DFT results

compound & system & functional & remark & log10 of the gas pressure in bar (25 °C) & log10 of the gas pressure in bar (100 °C) & log10 of the gas pressure in bar (400 °C) \\
\hline
additional F atom in a-TaN & energetically preferred site at half saturation, equilibrated with an ideal F₂ gas reservoir, averaged over cells & RPBE on rescaled r2SCAN geometries & not checked against measurements; a most stable site has a host atom moved to another place, and a lower one may have been missed; a learned potential made the glass & -107.7 & -84.3 & -43.1 \\
additional H atom in a-Ta₄N & energetically preferred site at half saturation, equilibrated with an ideal H₂ gas reservoir, averaged over cells & PBEsol on rescaled r2SCAN geometries & not checked against measurements; a learned potential made the glass & -14.9 & -10.5 & -2.7 \\
an extra N atom in amorphous Ti35Si22N43 & mean over cells, most stable site half filled in equilibrium with ideal N2 gas & RPBE on rescaled r2SCAN geometries & not checked against measurements; a most stable site has a host atom moved to another place, and a lower one may have been missed; a learned potential made the glass & -37.1 & -27.8 & -11.3 \\
additional O atom in a-Ti₄₂C₁₇N₄₁ & model-averaged, half filling of the ground-state site, ideal triplet O₂ gas & RPBE on rescaled r2SCAN geometries & not checked against measurements; a most stable site has a host atom moved to another place, and a lower one may have been missed; a cell of the glass isn't fully settled; a learned potential made the glass & -103.9 & -81.1 & -40.9 \\